Simulation summary

compound; symmetry; functional; remark; energy relative to the composition-weighted average of KHClI and KHBrI in their Pm forms [meV atom⁻¹]
K3H3BrCl2I3; P1; DFT-LDA; doubtful: it includes the strain energy of another functional's geometry; 0.123